First-principles data

According to r2SCAN+rVV10, a Pca2_1 HfO2 (011) slab in vacuum (8 cation layers) (polar along c, added OH⁻/H⁺ ion pairs at 2 per 37 Å² cell, anion on the positive face and cation on the negative) (remark: not checked against measurements; it may have no barrier to the lower form; only metastable) has a polar displacement in the film's middle as a share of the bulk's (along the bulk's direction) of 193 %, a polar displacement of the cations relative to the anions in the film's middle (in-plane magnitude) of 0.384 Å and a polar displacement of the cations relative to the anions in the film's middle (toward the positive face) of 0.401 Å.

According to r2SCAN+rVV10, a Pca2_1 Hf0.5Zr0.5O2 (101) slab in vacuum (8 cation layers) (polar c axis, layer-by-layer Hf/Zr ordering, NH2⁻ and H⁺ adsorbed on the positive and negative faces respectively, each at 1 per 37 Å²) (remark: not checked against measurements) has a polar displacement in the film's middle as a share of the bulk's (along the bulk's direction) of 111 %, a polar displacement of the cations relative to the anions in the film's middle (in-plane magnitude) of 0.225 Å and a polar displacement of the cations relative to the anions in the film's middle (toward the positive face) of 0.228 Å.